{"compound": "S vacancy with added Cl near the interface of amorphous Al2O3 on monolayer MoS2", "system": "z = 1.5 Å into the MoS2 monolayer, with z = 0 at interface 1", "method": "r2SCAN+rVV10", "remark": "one site in one model; one charge is only metastable; a broken-symmetry spin state; the same calculation in HSE06 missed its lab check", "ε(-1/-2) − E_VBM (monolayer MoS2) [eV]": 2.06}
{"compound": "S_O substitutional defect near the interface of amorphous HfO2 on 1L MoS2", "system": "d = 1.4 Å from interface 2 into a-HfO2, local coordination 3 × Hf", "method": "HSE06+D3(BJ)", "remark": "one site in one model; a metastable level; a nearby site is lower; a lower state of another sort isn't counted; includes a wider rearrangement of the stack; its depth differs with its charge; this method missed its lab check", "ε(+4/+3) − E_VBM (monolayer MoS2) [eV]": 1.10, "ε(+4/+3) below the CBM of monolayer MoS2 [eV]": 1.02, "+4/+3 trap level above the valence band edge of amorphous HfO2 [eV]": 2.00, "CTL (+4/+3) depth below the a-HfO2 CBM [eV]": 3.55}